First-principles data

Formula; Case; Functional; Remark; ¹⁷O C_Q [MHz]; Asymmetry ηQ of the quadrupole coupling tensor
low-density a-InGaZnO4 model with ρ = 5.53 g·cm⁻³; "O atom (bonded to 2 Ga and 1 Zn; 3.45 Å from the defect) at interstitial H (charge +1; as a hydroxyl; nearest metals Zn at 2.5 Å, Ga at 2.5 Å, Zn at 2.5 Å, Ga at 2.7 Å and Zn at 3.0 Å)"; r²SCAN; "such values missed their lab check; a learned potential made the glass"; 5.39; 0.82
amorphous oxide with a metal composition of In:Ga:Zn = 5:1:6; "O atom (bonded to 1 In, 1 Ga and 2 Zn; 2.98 Å from the defect) at interstitial H (charge -1; as H on metal; nearest metals Zn at 1.7 Å, In at 2.0 Å, In at 2.6 Å, Zn at 3.0 Å and Ga at 3.1 Å)"; r²SCAN; "such values missed their lab check; a learned potential made the glass; usually not the lowest form at this charge"; 3.76; 0.62